Computed values

When an O atom (bonded to 3 In and 1 Zn; 2.96 Å from the defect) at an O vacancy (charge 0; the missing O was bonded to 1 Ga and 2 Zn; nearest metals Ga at 1.4 Å, Zn at 1.5 Å, Zn at 2.1 Å, Zn at 3.1 Å and In at 3.5 Å) in a-InGaZnO (In:Ga:Zn = 2:1:3) is calculated with LAK on r²SCAN geometries (remark: such values missed their lab check; a learned potential made the glass; the sign means little, as η is near 1), the C_Q (e²qQ/h) of ¹⁷O is 2.87 MHz. When an O atom (bonded to 1 In and 2 Ga; 3.26 Å from the defect) at an O vacancy (charge +2; the missing O was bonded to 3 Ga; nearest metals Ga at 2.0 Å, Ga at 2.2 Å, Ga at 2.3 Å, Ga at 3.2 Å and In at 3.5 Å) in non-crystalline In-Ga oxide of metal composition In:Ga = 1:1 is calculated with r2SCAN meta-GGA (remark: such values missed their lab check; a learned potential made the glass), the C_Q (e²qQ/h) of ¹⁷O is 5.44 MHz and the ηQ is 0.61. When an O atom (bonded to 2 In and 1 Ga at 1.80 to 2.16 Å) in non-crystalline In-Ga oxide of metal composition In:Ga = 1:2 (defect-free, quenched sample 4) is calculated with LAK on r²SCAN geometries (remark: such values missed their lab check; a learned potential made the glass), the C_Q (e²qQ/h) of ¹⁷O is 4.00 MHz. When an O atom (bonded to 2 Ga and 1 Zn; 2.72 Å from the defect) at interstitial H (charge -1; as H on metal; nearest metals Ga at 1.5 Å, Zn at 2.1 Å, Ga at 2.5 Å, Ga at 2.8 Å and Ga at 2.9 Å) in non-crystalline Ga-Zn oxide of metal composition Ga:Zn = 5:1 is calculated with HSE06 on r²SCAN geometries (remark: such values missed their lab check; a learned potential made the glass; usually not the lowest form at this charge), the C_Q (e²qQ/h) of ¹⁷O is 5.53 MHz. When an O atom (bonded to 4 In at 2.16 to 2.43 Å) in non-crystalline In-Zn oxide of metal composition In:Zn = 5:1 (defect-free, quenched sample 4) is calculated with r²SCAN with semicore states (remark: such values missed their lab check; a learned potential made the glass), the C_Q (e²qQ/h) of ¹⁷O is 2.18 MHz. We ran HSE06 on r²SCAN geometries on an O atom (bonded to 1 Ga and 3 Zn; 3.21 Å from the defect) at interstitial H (charge -1; as a hydroxyl; nearest metals Zn at 2.5 Å, Zn at 2.6 Å, Zn at 2.7 Å, Zn at 2.8 Å and Zn at 2.9 Å) in amorphous Ga-Zn oxide (Ga:Zn = 1:5) (remark: such values missed their lab check; a learned potential made the glass; metals trap two of the electrons, and in HSE06 such forms are almost never as stable as charge +1; includes a lasting rearrangement of the glass) and found that its C_Q (e²qQ/h) of ¹⁷O is -2.10 MHz. We ran HSE06 on r²SCAN geometries on an O atom (neighbours Zn at 1.93 Å (which has 4 O), Zn at 2.07 Å (3 O), In at 2.16 Å (6 O), In at 2.41 Å (6 O); 3.54 Å from the defect) at an O vacancy (charge 0; the missing O was bonded to 1 In and 2 Zn; nearest metals Zn at 1.7 Å, In at 1.8 Å, Zn at 2.4 Å, In at 3.5 Å and In at 3.5 Å) in non-crystalline In-Zn oxide of metal composition In:Zn = 2:1 (remark: such values missed their lab check; a learned potential made the glass; includes a lasting rearrangement of the glass) and found that its C_Q (e²qQ/h) of ¹⁷O is -1.48 MHz and its ηQ is 0.10. When an O atom (bonded to 2 In and 1 Ga; 3.78 Å from the defect) at an O vacancy (charge 0; the missing O was bonded to 2 In and 1 Ga; nearest metals In at 1.7 Å, Ga at 1.9 Å, In at 2.4 Å, In at 3.4 Å and In at 3.4 Å) in non-crystalline In-Ga oxide of metal composition In:Ga = 2:1 is calculated with r2SCAN meta-GGA (remark: such values missed their lab check; a learned potential made the glass; it may ionize in a larger cell), the C_Q (e²qQ/h) of ¹⁷O is 3.64 MHz and the ηQ is 0.35. When an O atom (bonded to 4 In; 2.70 Å from the defect) at an O vacancy holding one H (charge -1; as H on metal; the missing O was bonded to 4 In; nearest metals In at 1.7 Å, In at 2.3 Å, In at 2.4 Å, In at 2.7 Å and In at 3.2 Å) in non-crystalline In-Ga oxide of metal composition In:Ga = 3:1 is calculated with HSE06 on r²SCAN geometries (remark: such values missed their lab check; a learned potential made the glass; it may ionize in a larger cell; metals trap two of the electrons, and in HSE06 such forms are almost never as stable as charge +1), the C_Q (e²qQ/h) of ¹⁷O is 3.00 MHz. We ran r²SCAN with semicore states on an O atom (bonded to 2 In and 2 Zn at 2.08 to 2.20 Å) in non-crystalline In-Zn oxide of metal composition In:Zn = 1:2 (defect-free, quenched sample 6) (remark: such values missed their lab check; a learned potential made the glass) and found that its C_Q (e²qQ/h) of ¹⁷O is -2.76 MHz. We ran r2SCAN meta-GGA on an O atom (bonded to 2 Ga and 1 Zn; 2.62 Å from the defect) at an O vacancy holding one H (charge -1; as H on metal; the missing O was bonded to 2 Ga and 2 Zn; nearest metals Ga at 1.8 Å, Zn at 2.1 Å, Zn at 2.1 Å, Ga at 2.4 Å and Ga at 3.3 Å) in amorphous Ga-Zn oxide (Ga:Zn = 2:1) (remark: such values missed their lab check; a learned potential made the glass; metals trap two of the electrons; includes a lasting rearrangement of the glass) and found that its C_Q (e²qQ/h) of ¹⁷O is 4.84 MHz and its ηQ is 0.20. When an O atom (bonded to 2 In and 2 Ga at 1.84 to 2.30 Å) in amorphous In-Ga-Zn oxide (In:Ga:Zn = 2:3:1) (defect-free, quenched sample 8) is calculated with r²SCAN with semicore states (remark: such values missed their lab check; a learned potential made the glass; the sign means little, as η is near 1), the C_Q (e²qQ/h) of ¹⁷O is 3.36 MHz. We ran LAK on r²SCAN geometries on an O atom (bonded to 3 In and 1 Ga at 1.90 to 2.29 Å) in a-InGaZnO (In:Ga:Zn = 5:1:6) (defect-free, quenched sample 6) (remark: such values missed their lab check; a learned potential made the glass) and found that its C_Q (e²qQ/h) of ¹⁷O is -1.95 MHz. We ran r²SCAN with semicore states on an O atom (bonded to 4 In at 2.18 to 2.26 Å) in a-InGaZnO (In:Ga:Zn = 3:1:1) (defect-free, quenched sample 7) (remark: such values missed their lab check; a learned potential made the glass; the sign means little, as η is near 1) and found that its C_Q (e²qQ/h) of ¹⁷O is 2.03 MHz. We ran r2SCAN meta-GGA on an O atom (bonded to 2 Ga and 1 Zn; 2.93 Å from the defect) at an O vacancy holding one H (charge +1; as H on metal; the missing O was bonded to 1 Ga and 3 Zn; nearest metals Zn at 2.0 Å, Zn at 2.0 Å, Ga at 2.1 Å, Zn at 2.1 Å and Ga at 3.2 Å) in non-crystalline Ga-Zn oxide of metal composition Ga:Zn = 1:1 (remark: such values missed their lab check; a learned potential made the glass) and found that its C_Q (e²qQ/h) of ¹⁷O is 4.52 MHz and its ηQ is 0.52. When an O atom (neighbours Zn at 1.94 Å (which has 3 O), Zn at 2.01 Å (4 O), Zn at 2.01 Å (5 O), Zn at 2.04 Å (4 O); 3.33 Å from the defect) at interstitial H (charge -1; as H on metal; nearest metals Zn at 1.7 Å, Zn at 1.7 Å, Zn at 2.6 Å, In at 2.6 Å and In at 3.3 Å) in non-crystalline In-Zn oxide of metal composition In:Zn = 1:5 is calculated with r2SCAN meta-GGA (remark: such values missed their lab check; a learned potential made the glass; usually not the lowest form at this charge), the C_Q (e²qQ/h) of ¹⁷O is 2.61 MHz and the ηQ is 0.52. We ran LAK on r²SCAN geometries on an O atom (bonded to 4 Ga at 1.89 to 2.20 Å) in a-InGaZnO (In:Ga:Zn = 1:4:1) (defect-free, quenched sample 7) (remark: such values missed their lab check; a learned potential made the glass) and found that its C_Q (e²qQ/h) of ¹⁷O is -3.27 MHz. When an O atom (bonded to 3 In; 3.94 Å from the defect) at interstitial H (charge +1; as a hydroxyl; nearest metals Zn at 2.5 Å, In at 2.7 Å, Zn at 2.7 Å, In at 2.8 Å and In at 3.5 Å) in a-InGaZnO (In:Ga:Zn = 2:1:2) is calculated with r2SCAN meta-GGA (remark: such values missed their lab check; a learned potential made the glass; includes a lasting rearrangement of the glass; the sign means little, as η is near 1), the C_Q (e²qQ/h) of ¹⁷O is -2.85 MHz and the ηQ is 0.90. When an O atom (bonded to 1 Ga and 2 Zn; 2.94 Å from the defect) at interstitial H (charge -1; as a hydroxyl; nearest metals Ga at 2.3 Å, Zn at 2.5 Å, Zn at 3.0 Å, In at 3.2 Å and Zn at 3.4 Å) in a-InGaZnO (In:Ga:Zn = 1:3:2) is calculated with r2SCAN meta-GGA (remark: such values missed their lab check; a learned potential made the glass; metals trap two of the electrons, and in HSE06 such forms are almost never as stable as charge +1), the C_Q (e²qQ/h) of ¹⁷O is 4.96 MHz and the ηQ is 0.22. When an O atom (bonded to 3 Ga at 1.84 to 1.93 Å) in amorphous Ga2O3 (defect-free, quenched sample 6) is calculated with r²SCAN with semicore states (remark: such values missed their lab check; a learned potential made the glass), the C_Q (e²qQ/h) of ¹⁷O is 5.38 MHz. When an O atom (bonded to 2 In and 1 Ga; 3.13 Å from the defect) at an O vacancy (charge 0; the missing O was bonded to 2 In and 2 Ga; nearest metals Ga at 1.7 Å, Ga at 1.8 Å, In at 2.0 Å, In at 2.4 Å and In at 3.5 Å) in a-InGaZnO (In:Ga:Zn = 3:2:1) is calculated with HSE06 on r²SCAN geometries (remark: such values missed their lab check; a learned potential made the glass; includes a lasting rearrangement of the glass), the C_Q (e²qQ/h) of ¹⁷O is 5.98 MHz. When an O atom (bonded to 1 In, 1 Ga and 1 Zn at 1.84 to 2.14 Å) in amorphous In-Ga-Zn oxide (In:Ga:Zn = 1:2:1) (defect-free, quenched sample 7) is calculated with LAK on r²SCAN geometries (remark: such values missed their lab check; a learned potential made the glass), the C_Q (e²qQ/h) of ¹⁷O is 4.31 MHz. When an O atom (bonded to 2 In and 1 Ga; 2.64 Å from the defect) at interstitial H (charge -1; as a hydroxyl; nearest metals Zn at 2.6 Å, In at 2.7 Å, In at 3.0 Å, In at 3.1 Å and In at 3.1 Å) in a-InGaZnO (In:Ga:Zn = 2:1:1) is calculated with r2SCAN meta-GGA (remark: such values missed their lab check; a learned potential made the glass; metals trap two of the electrons, and in HSE06 such forms are almost never as stable as charge +1; includes a lasting rearrangement of the glass), the C_Q (e²qQ/h) of ¹⁷O is 3.80 MHz and the ηQ is 0.37. We ran HSE06 on r²SCAN geometries on an O atom (bonded to 2 In, 1 Ga and 1 Zn; 3.11 Å from the defect) at an O vacancy with one H 2.3 Å away (charge -1; as H on metal; the missing O was bonded to 3 In and 1 Ga; the metals nearest to the vacant site are In at 1.9 Å, In at 1.9 Å, Ga at 2.1 Å, In at 2.6 Å and Ga at 3.6 Å) in amorphous InGaZnO4 (remark: such values missed their lab check; a learned potential made the glass; it may ionize in a larger cell; metals trap two of the electrons, and in HSE06 such forms are almost never as stable as charge +1; the sign means little, as η is near 1) and found that its C_Q (e²qQ/h) of ¹⁷O is -1.04 MHz. We ran LAK on r²SCAN geometries on an O atom (bonded to 1 In, 1 Ga and 1 Zn; to 1 In, 1 Ga and 2 Zn without the defect; 3.27 Å from the defect) at an O vacancy holding one H (charge +1; as H on metal; the missing O was bonded to 1 In, 1 Ga and 2 Zn; nearest metals Ga at 1.8 Å, Zn at 2.2 Å, In at 2.5 Å, Zn at 2.9 Å and Ga at 3.2 Å) in a-InGaZnO (In:Ga:Zn = 1:1:2) (remark: such values missed their lab check; a learned potential made the glass) and found that its C_Q (e²qQ/h) of ¹⁷O is 5.00 MHz. We ran r²SCAN with semicore states on an O atom (bonded to 4 Zn at 1.90 to 2.27 Å) in a-InGaZnO (In:Ga:Zn = 1:1:4) (defect-free, quenched sample 5) (remark: such values missed their lab check; a learned potential made the glass) and found that its C_Q (e²qQ/h) of ¹⁷O is -2.07 MHz. We ran r2SCAN meta-GGA on an O atom (bonded to 2 Ga and 2 Zn; 3.19 Å from the defect) at interstitial H (charge -1; as a hydroxyl; nearest metals Zn at 2.2 Å, Zn at 2.4 Å, Zn at 2.4 Å, Zn at 2.4 Å and Zn at 2.7 Å) in non-crystalline Ga-Zn oxide of metal composition Ga:Zn = 1:2 (remark: such values missed their lab check; a learned potential made the glass; metals trap two of the electrons, and in HSE06 such forms are almost never as stable as charge +1; includes a lasting rearrangement of the glass; the sign means little, as η is near 1) and found that its C_Q (e²qQ/h) of ¹⁷O is -3.43 MHz and its ηQ is 0.94. We ran HSE06 on r²SCAN geometries on an O atom (bonded to 3 In and 1 Zn; 3.37 Å from the defect) at an O vacancy holding one H (charge -1; as H on metal; the missing O was bonded to 3 In and 1 Zn; nearest metals In at 2.1 Å, In at 2.1 Å, Zn at 2.2 Å, In at 2.6 Å and Zn at 3.7 Å) in a-InGaZnO (In:Ga:Zn = 10:1:1) (remark: such values missed their lab check; a learned potential made the glass; it may ionize in a larger cell; metals trap two of the electrons, and in HSE06 such forms are almost never as stable as charge +1) and found that its C_Q (e²qQ/h) of ¹⁷O is 3.14 MHz. When an O atom (bonded to 1 In and 2 Ga at 1.83 to 2.18 Å) (the higher in coupling of 2 such) in non-crystalline In-Ga oxide of metal composition In:Ga = 1:5 (defect-free, quenched sample 6) is calculated with LAK on r²SCAN geometries (remark: such values missed their lab check; a learned potential made the glass), the C_Q (e²qQ/h) of ¹⁷O is 5.00 MHz.